{"compound": "clean a-InGaZnO₄ slab", "system": "surface In atom (bonded to 4 O, and to Cl of the adsorbate; 1.1 Å below the adsorbate-free surface's top heavy atom) beside intact adsorbed GaCl3, adsorbed at an areal density of 0.86/nm²", "method": "r2SCAN+rVV10", "remark": "one small patch, and a learned potential made the glass; partly dissociated, with a bond stretched by over 18%", "shortest bond length In-O [Å]": 1.96, "longest bond length In-O [Å]": 2.39, "bond length In-Cl (to the adsorbate) [Å]": 2.61}
{"compound": "clean In₂O₃(111) (bixbyite, space group Ia-3)", "system": "surface In atom (bonded to 4 O, and to Cl of the adsorbate; 0.8 Å below the adsorbate-free surface's top heavy atom) beside the adsorbed product of the step HfCl4 → HfCl3* + Cl*, adsorbed at an areal density of 0.56/nm²", "method": "r2SCAN+rVV10", "remark": "the product may have lower forms", "shortest bond length In-O [Å]": 2.10, "longest bond length In-O [Å]": 2.17, "bond length In-Cl (to the adsorbate) [Å]": 2.57}